{"formula": "NaYCl2Br2", "sg": "R3m, no. 160", "xc": "r2SCAN", "volumetric mass density [g/cm^3]": 3.404, "mean nearest-neighbour distance [Å]": 2.836, "a [Å]": 4.986, "lattice constant c [Å]": 23.29, "⟨dNN⟩ (Na site, 8-fold coordination) [Å]": 3.137}